According to DFT (PBEsol), AlInZnO4 (Imma, orthorhombic) (-1.5% strain applied along the [010] axis) has a m_e* of 0.25 m₀.